First-principles data

## TiPt3Si4 (space group Pm)
DFT (r2SCAN) results
average DOS within approximately ±0.4 eV of the Fermi level: 0.441 states/eV per atom